We ran harmonic transition-state theory on rev-vdW-DF2 on the reaction CH3OH* → CH3O* + H* on Rh(111) precovered with 1.9 (EtCp) per nm² (1.57 nm² cell) (remark: this method missed its lab check on clean surfaces' barriers; any barrier to entering the layer is left out) and found that its log10 of the reaction probability per collision from the gas (300 °C, if the layer doesn't block it) is -3.7.